Calculated properties

Q: What does LAK on r2SCAN geometries give for an O atom (bonded to 1 In and 2 Ga; to 1 In, 2 Ga and 1 Zn without the defect; 2.37 Å from the defect) at interstitial H (charge -1; as a hydroxyl; nearest metals Ga at 2.3 Å, Ga at 2.3 Å, Zn at 2.4 Å, Zn at 2.5 Å and In at 3.2 Å) in amorphous InGaZnO4 (cooled at 270 K/ps) (remark: such values missed their lab check; a learned potential made the glass; metals trap two of the electrons, and in HSE06 such forms are almost never as stable as charge +1; includes a lasting rearrangement of the glass)?
A: The C_Q(¹⁷O) is 3.33 MHz.